a freestanding (001)-oriented antipolar Pbca ZrO2 thin film with a thickness of 6 cation layers (indexed on a 10.1 × 5.3 × 5.1 Å cell, bare, doped with 1 Al for Zr and 1 interstitial H per 53 Å² cell, dopants in the second cation layer) was studied in one-shot HSE06 on r2SCAN+rVV10 orbitals and geometries (remark: the same calculation in r2SCAN+rVV10 missed its lab check; includes a lasting rearrangement of the host; includes a lasting rearrangement of the host with the dopants in the middle; includes a rearrangement of a face with the dopants in the middle), where its energy change on moving Al from the slab center to the given site (negative if downhill) equals -1.234 eV per Al.